Sc-substituted polar orthorhombic HfO2 with Sc on 6.25% of cation sites and 1.56% of the O sites vacant to compensate it, (001) film at -3% biaxial strain, one quasi-random Hf30Sc2O63 cell by r2SCAN+rVV10 → average transverse effective charge Z*T of Sc 3.91 e, average transverse effective charge Z*T of Hf 5.19 e, average transverse effective charge Z*T of O -2.59 e